At the HSE level, an Al$_{\mathrm{N}}$ center in wurtzite AlN (energetically preferred configuration in each charge state) (remark: not checked against measurements) shows a relaxation volume (charge 0) of 20.1 Å³, a slope of the formation energy with tensile biaxial strain in the (001) plane (charge 0) of -301 meV/% and a slope of the formation energy with tensile strain under uniaxial stress along [100] (charge 0) of -107 meV/%.